Calculated properties

We ran r2SCAN+rVV10 on (cyclopentadienyl)tris(dimethylamido)hafnium adsorbed on a full inhibitor layer of 3-hexyne (bound by hexyne → C6H9* + ½ H2; 3.2 per nm²) on bare Ru(0001) (1.57 nm² cell) (remark: not checked against measurements) and found that its adsorption energy of the intact molecule, negative when bound is -0.86 eV.
We ran r2SCAN+rVV10 on W(CO)$_{6}$ adsorbed on chlorinated m-HfO$_{2}$($\bar{1}$11) (2.3 nm⁻² terminal Cl, 6.9 nm⁻² bridging Cl) (associative (non-dissociative) adsorption at 0.76 nm⁻²) (remark: not checked against measurements) and found that its energy of adsorption, negative when adsorption is favorable is -0.49 eV.
When randomly distributed H_C substitutional defects in TiC (Fm$\bar{3}$m, cubic) (C-site fraction 24%, overall site fraction 12.0/100, no phonons, direction-averaged) is calculated with PBEsol + Kubo-Greenwood (remark: not checked against measurements), the electrical resistivity in the T → 0 limit is 202 micro-ohm cm and the ρ$_{res}$/c (c = defect concentration) is 17 μΩ cm per % of sites.
We ran r2SCAN ΔSCF on r2SCAN+rVV10 geometries on an O atom (bonded to H and O; donating an H bond to N) of intact adsorbed H2O2 on bare AlN(10-10) (coverage 1.08 per nm²) (remark: not checked against measurements; at best metastable, as a reacted form is lower; less sure, as electrons probably drifted into a level that the hole pulls down) and found that its O 1s core-level shift with respect to O bound to H and another O in gaseous H$_{2}$O$_{2}$ is -3.58 eV and its final-state (screening) part of the O 1s shift (relative to O bonded to H and O in gaseous H2O2) is -3.38 eV.
We ran PBE0-D3(BJ)/SMD//B3LYP-D4 on the aqueous reaction H2O + H9N3O2Si3 (SMILES O[Si]1(O)N[SiH2]N[SiH2]N1) → Si(OH)3(NHSiH2NHSiH2NH2) (un-ionized molecules at 1 M in pure water, without explicit solvation) (remark: checked against only a few measurements) and found that its ΔG at 25 °C is -30.7 kJ mol⁻¹.
When a Ga atom (in C2H6Ga; bonded to 2 C, and to O of the surface) of reacted GaMe3 (split into C2H6Ga (on O) and CH3 (on Si)) on dried amorphous SiO2, with strained, exposed Si and 1.4 free OH per nm² (coverage 0.69 per nm²) is calculated with r2SCAN ΔSCF on r2SCAN+rVV10 geometries (remark: its lab check passed, but had no case like this; one small patch, and a learned potential made the glass; the surface is metastable, as it has a lower form; its calibration, in a metal, may not carry over; other products may be lower), the E$_{B}$(Ga 2p3/2) (adsorbate-free surface E$_{vac}$ = 0, calibrated to one experimental line) is 1123.66 eV.
When ZrCp(NMe2)3 adsorbed on bare Mo(110) (associative (non-dissociative) adsorption at 0.89 nm⁻²) is calculated with rev-vdW-DF2, the minimum N-Mo distance between adsorbate N and surface Mo is 2.25 Å.
When the etch step (*Si)2SiF2 + HF(g) → (*Si)SiF3 + *SiH (HF breaking the Si-Si back bond; once the site has reacted with 1 F2) on Si(111), with one F on each top Si atom (1.15 nm² cell) is calculated with rev-vdW-DF2//r2SCAN+rVV10 (remark: not checked against measurements; an adsorbed atom starts beneath the surface; other bonds change too), the energy change from the separated reactants to the product is -1.03 eV.